Simulation summary

Ge₂SiC [Pmm2, no. 25], ε_biax = +1.5% in the (001) plane; WC; density of states within about 0.2 eV of the Fermi energy: 0.214 states/eV per atom; average electron speed at the Fermi level: 8.980 10⁵ m/s
Mo₃N₂ [R-3c, no. 167]; GAM; density of states within about 0.2 eV of the Fermi energy: 0.599 states/eV per atom
TaWMo4 [Cmmm], -3% biaxial strain in the (010) plane; TM; density of states within about 0.2 eV of the Fermi energy: 0.463 states/eV per atom; E(ε) − E(0): 51.15 meV per atom; average in-plane stress (tensile positive): -17.33 GPa
HfPdAl₂ [P4/mmm, no. 123], in the HfPdGa₂ lattice; SCAN; density of states within about 0.2 eV of the Fermi energy: 0.390 states/eV per atom; average electron speed at the Fermi level: 6.476 10⁵ m/s
IrCuAl₂ [Fm-3m, no. 225]; hybrid DFT (HSE06); density of states within about 0.2 eV of the Fermi energy: 0.294 states/eV per atom; average electron speed at the Fermi level: 10.03 10⁵ m/s; modulus of rigidity (Hill average): 57.47 GPa; E_Hill: 156.1 GPa; C11: 209.9 GPa; C12: 169.2 GPa
Cu₂AgB [R3m, no. 160]; DFT (r2SCAN); density of states within about 0.2 eV of the Fermi energy: 0.322 states/eV per atom; intraband plasma frequency ωp (isotropic average): 6.560 eV; ωp (basal plane): 6.529 eV; c-axis Drude plasma frequency: 6.622 eV; (ρλ)_avg over directions: 10.35 10⁻¹⁶ Ω m²; in-plane ρλ product: 9.559 10⁻¹⁶ Ω m²
MnCo₄Ga₃ [R-3m, no. 166], ε_biax = -1.2% in the (0001) plane; DFT (r2SCAN); density of states within about 0.2 eV of the Fermi energy: 0.527 states/eV per atom; spin polarisation near the Fermi level: 30.29 %; largest atomic spin magnetic moment: 3.316 Bohr magnetons; E(ε) − E(0): 4.271 meV per atom; average in-plane stress (tensile positive): -4.973 GPa
WVGe₂Si₂ [Cm, no. 8]; WC; density of states within about 0.2 eV of the Fermi energy: 0.350 states/eV per atom